Calculated properties

With r2SCAN, we obtain for the (010) surface of Sr2Ga2O5 (Pbca) (outermost layer Sr, subsurface a half layer of Sr and O) an outward shift δz of outer Sr atoms with respect to mid-slab of -0.28 angstrom. Calculations on the (010) surface of ordered HgSe0.25S0.75 (Pmn21) (outermost layer Hg2S2, subsurface Hg2SeS) with r2SCAN+rVV10 yield an outward shift δz of outer S atoms with respect to mid-slab of 0.16 angstrom and an outward shift δz of outer Hg atoms with respect to mid-slab of -0.62 angstrom. With r2SCAN, we obtain for the (10-10) surface of Mn3CrS6 (R-3) (outermost layer Mn3CrS6, subsurface Mn3CrS6) an outward shift δz of outer Cr atoms with respect to mid-slab of -0.49 angstrom. With r2SCAN, we obtain for the (0001) surface of Ba3Ta2O8 (R-3m) (outermost layer Ba, subsurface 3 O) an outward shift δz of outer Ba atoms with respect to mid-slab of -0.19 angstrom. With r2SCAN, we obtain for the (11-20) surface of rhombohedral double perovskite Ba2BiSbO6 (outermost layer a half layer of O, subsurface O) an outward shift δz of outer O atoms with respect to mid-slab of -0.49 angstrom. With r2SCAN+rVV10, we obtain for the (201) surface of Sr3AlAs3 (Cmce) (ending in Sr over As, Sr, As, Al, Sr, As and Sr) an outward shift δz of outer Sr atoms with respect to mid-slab of -0.26 angstrom. Calculations on the (10-11) surface of ternary skutterudite Rh2Ge3Se3 (R-3) (outermost layer a half layer of Ge2Se2, subsurface GeSe2, Ge, 4 Rh, Ge, GeSe2, Ge2Se2 and GeSe2) with r2SCAN yield an outward shift δz of outer Se atoms with respect to mid-slab of -0.03 angstrom and an outward shift δz of outer Ge atoms with respect to mid-slab of -0.06 angstrom. With r2SCAN+rVV10, we obtain for the (10-1) surface of ammonium metaarsenite (NH4AsO2) (P21/c) (outermost layer HAs, subsurface HO2) an outward shift δz of outer As atoms with respect to mid-slab of 0.01 angstrom and an outward shift δz of outer H atoms with respect to mid-slab of -0.03 angstrom. Calculations on the (001) surface of BaCoP2O7 (P-1) (outermost layer BaO, subsurface PO2) with r2SCAN+U yield an outward shift δz of outer O atoms with respect to mid-slab of 0.14 angstrom and an outward shift δz of outer Ba atoms with respect to mid-slab of -0.49 angstrom. Calculations on the (001) surface of Sr2LaPt (P4/nmm) (ending in Sr over Sr and Pt) with r2SCAN yield an outward shift δz of outer Sr atoms with respect to mid-slab of -0.11 angstrom. With r2SCAN, we obtain for the (001) surface of cryolite-type sodium hexafluorogallate (outermost layer Na, subsurface F) an outward shift δz of outer Na atoms with respect to mid-slab of -0.29 angstrom. With r2SCAN, we obtain for the (01-12) surface of Mg2Ni3Ga (R-3m) (outermost layer a half layer of NiGa, subsurface Mg) an outward shift δz of outer Ga atoms with respect to mid-slab of 0.01 angstrom and an outward shift δz of outer Ni atoms with respect to mid-slab of -0.23 angstrom.